r2SCAN+rVV10 gives the (0001) surface plane of YSiTe3 [P-31m, No. 162] an ionization energy of 5.93 eV.
DFT-PBEsol predicts that Sc2TiIr5B2 [P4/mbm] has a magnetic moment per atom of 0.00 μB/atom.
r2SCAN+rVV10 gives MgAlAsTe [R3m, No. 160] (remark: no self-trapped carrier was found) an EST (hole) of 0.00 eV.
the study of a defect in DD-RSH-CAM (with r2SCAN's lattice and size correction) predicts that C on N's site in Be2GeSiN4 [I-4] has a donor level below the CBM (DD-RSH-CAM) of 4.29 eV, a defect acceptor level above the VBM (DD-RSH-CAM) of 2.40 eV and a deepest defect level from the nearest band edge (DD-RSH-CAM) of 2.40 eV.